MnPd4Al5 in No. 123; HSE06; density of states within about 0.2 eV of the Fermi level: 0.272 states/eV per atom; spin polarisation near the Fermi level: -5.04 %; largest spin moment on one atom: 3.783 μB
Nb3Ge2 in No. 127; r²SCAN+D3(BJ); density of states within about 0.2 eV of the Fermi level: 0.551 states/eV per atom